Computed values

PbSnPd2F12 [R-3m] was studied in HLE17, where its theoretical E_gap equals 1.60 eV.
The (11-20) surface plane of GaMn4C2As [P-6m2] (5.8 Å slab) was studied in DFT-PBEsol, where its theoretical E_gap equals 0.00 eV.
Within DFT-HSE06, Sr3CaO12 [C2] is found to have a theoretical E_gap of 4.66 eV.
Within DFT-PBEsol, the (010) surface plane of Rh5Si3 [Pbam] (10.1 Å slab) is found to have a theoretical E_gap of 0.00 eV.
Within DFT-PBEsol, the (11-20) surface plane of SrHOCl [P63mc] (6.2 Å slab) is found to have a theoretical E_gap of 4.10 eV.
The (110) surface plane of ZnCuLa4 [P4/mmm] (5.2 Å slab) was studied in r²SCAN+SOC, where its theoretical E_gap equals 0.00 eV.
A sheet of PdSe6I2 [P-1] (1 layer) was studied in HSE03, where its theoretical E_gap equals 2.01 eV.
Rh4TiMg3 [P4/mmm] was studied in PBEsol+DMFT, where its theoretical E_gap equals 0.00 eV.
AlGa2Te4 [I-42m] was studied in r²SCAN-L (remark: doubtful: it relaxed to a cell whose proportions differ from the given one's by over 8%), where its theoretical E_gap equals 0.00 eV.
Within HSE03, Cu4Zn2Ge2SeS3Te4 [Cm] is found to have a theoretical E_gap of 0.23 eV.
MoNbHf4N6 [Amm2] was studied in DFT-HSE06, where its theoretical E_gap equals 0.00 eV.
Within DFT-HSE06, the (110) surface plane of AlIrFeNb [F-43m] (6.4 Å slab) is found to have a theoretical E_gap of 0.00 eV.
Within DFT (LDA), the (110) surface of NiCu2Zn3 [P4/mmm] (3.7 Å film) is found to have a theoretical E_gap of 0.00 eV.
Within HISS, Mo5Ta4Ti [P4/mmm] is found to have a theoretical E_gap of 0.00 eV.
Within DFT-HSE06, the (111) surface plane of La6CSb2 [Fm-3m] (11.5 Å slab) is found to have a theoretical E_gap of 0.00 eV.
The (100) surface plane of InCd2NaS4 [I-42m] (15.1 Å slab) was studied in HISS, where its theoretical E_gap equals 2.63 eV.
LaBa4O5 [I4] was studied in HSEsol, where its theoretical E_gap equals 0.00 eV.
The (100) surface plane of GaNi2Ti2 [P4/mbm] (10.0 Å slab) was studied in HSE12s, where its theoretical E_gap equals 0.00 eV.
Within PBEsol+D3(BJ), a sheet of PH4Br [P4/nmm] (1 layer) is found to have a theoretical E_gap of 4.92 eV.
Within HLE17, ordered LuTa0.5Nb0.5O4 [C2] is found to have a theoretical E_gap of 3.91 eV.
The (100) surface plane of Sc3SiSe [P21/m] (14.9 Å slab) was studied in HSE12, where its theoretical E_gap equals 0.00 eV.
Within r²SCAN+rVV10, Al8Cu2Co3 [Cmmm] is found to have a theoretical E_gap of 0.00 eV.
Within DFT-HSE06, MoW4Ta [P21/m] is found to have a theoretical E_gap of 0.00 eV.
Ag2Sn3SiAs6 [P1] was studied in SG4, where its theoretical E_gap equals 0.00 eV.
The (100) surface plane of MoTiNb2C4 [I-4m2] (6.6 Å slab) was studied in HISS, where its theoretical E_gap equals 0.00 eV.
The (100) surface plane of MgSbSe2I [C2/m] (19.8 Å slab) was studied in HSEsol, where its theoretical E_gap equals 1.49 eV.
Within DFT-HSE06, the (100) surface of Nb2MoGa2 [P4/mbm] (10.1 Å film) is found to have a theoretical E_gap of 0.00 eV.
AsSb2P3 [Cm] was studied in HSE06+D3(BJ), where its theoretical E_gap equals 0.54 eV.
BiSm2O2 [I4/mmm] was studied in DFT-HSE06, where its theoretical E_gap equals 0.00 eV.
The (110) surface plane of NbTiCN [I41md] (4.6 Å slab) was studied in DFT-HSE06, where its theoretical E_gap equals 0.00 eV.
The (010) surface plane of AlBa2 [C2/m] (9.1 Å slab) was studied in DFT-HSE06, where its theoretical E_gap equals 0.00 eV.
Within r²SCAN-L, Hg2Zn2STe3 [Cm] (remark: doubtful: the gap is so narrow that the bands may be crossed or inverted) is found to have a theoretical E_gap of 0.13 eV.